First-principles data

Formula & Space group & Case & Functional & Remark & Surface energy per unit area [J/m2] \\
\hline
Ru2GeSi & Fm-3m & (110) surface, 4.2 Å film & DFT (PBEsol) & - & 1.86 \\
gallium niobate(110) surface & I41md & 7.0 Å thin film & DFT (PBEsol) & - & 0.90 \\
TaMo & I4/mmm & (110) surface, 4.8 Å film & r2SCAN+SOC & doubtful: it includes the strain energy of another functional's geometry & 3.32 \\
FeCaO2Cl(100) surface & C2/m & 18.7 Å thin film & DFT (PBEsol) & not the ground state & 0.53 \\